Pt substitutional at the Mo site of freestanding single-layer 2H-MoSe₂ by HSE (remark: a hybrid suits the metal reservoir poorly; a lower bound, as the guest's own compounds aren't counted; not checked against measurements) → formation energy when neutral (Mo-rich, with Pt from fcc Pt) 3.88 eV, formation energy when neutral (Se-rich, with Pt from fcc Pt) 1.57 eV
C₂H₂(ads) → 2 CH(ads) on Ir(111) by optB88-vdW//rev-vdW-DF2 (remark: the same calculation in rev-vdW-DF2 missed its lab check) → activation barrier from the adsorbed reactant 0.67 eV, energy of the transition state relative to the gas-phase reactant -2.22 eV